DFT results

According to GGA-PBE, RbHg$_2$(100) (space group Imma, No. 74) (t$_{film}$ = 10.6 Å) (remark: doubtful: it includes the strain energy of another functional's geometry) has a surface energy σ of 0.19 J/m^2.
At the GGA-PBE level, ScNi$_6$C$_2$TeS (space group Pm, No. 6) (remark: doubtful: it includes the strain energy of another functional's geometry) shows a ΔE$_f$ of -0.12 eV atom⁻¹.
According to PET-OMat-S (machine-learned potential), ordered Cd$_{0.5}$Zn$_{0.5}$Se(11$\bar{2}$0) (space group P3m1, No. 156) (t$_{film}$ = 4.1 Å) has a surface energy σ of 0.18 J/m^2.
According to PBE+D3(BJ), a freestanding sheet of Sn$_3$S$_2$Se$_4$ (space group Cm, No. 8) (2-layer-thick film) has a ⟨d$_{NN}$⟩ of 2.654 Å, an out-of-plane distance between the outermost atoms of 9.212 Å and a mean interlayer d-spacing of 5.970 Å.
According to r²SCAN, a neutral antimony vacancy (next to 1 Al and 3 Ga) in ordered Ga$_{0.4}$Al$_{0.6}$Sb (space group Imm2, No. 44) (simulation box of 30 atoms) has a mean outward NN displacement Δr around the defect of -0.321 Å and a max. displacement of host atoms of 0.822 Å.
At the GGA-PBEsol level, La$_2$Ni$_2$In(100) (space group P4/mbm, No. 127) (t$_{film}$ = 11.3 Å) shows a surface energy σ of 1.22 J/m^2.
According to HSE06, a sheet of Ga2TeS has an ionization potential (IP) of 6.00 eV.
At the PBE0 level, MgCdHg$_3$S$_5$(100) (space group Imm2, No. 44) (t$_{film}$ = 8.3 Å) shows a calculated band gap of 2.70 eV.
In experiments on TaC (phase not stated), the mean surface energy is 1.29 J/m² (1373 K). At the r²SCAN level, the (001) surface of rock-salt TaC (space group Fm-3m) (17.9 Å film) (remark: doubtful: it includes the strain energy of another functional's geometry) shows a surface energy σ of 1.69 J/m^2.
At the r²SCAN level, a neutral boron vacancy (site 2 of 3) in hP12-WB$_2$ (space group P6$_3$/mmc, No. 194) (simulation box of 48 atoms) shows an average DOS within approximately ±0.4 eV of the Fermi level of 0.266 states/eV per atom.
At the GGA-PBE level, Al$_2$InP$_2$As (space group Cm, No. 8) shows an a-axis lattice constant of 21.05 Å, a cell length b of 4.042 Å, a c of 7.015 Å and a lattice parameter β (conventional cell) of 109.5 deg.
At the GGA-PBE level, a neutral S vacancy (next to 1 Cd and 3 Hg) in Cd5HgS2Se4 (space group P3m1) (36-atom cell) shows a mean outward NN displacement Δr around the defect of -0.010 Å and a max. displacement of host atoms of 1.463 Å.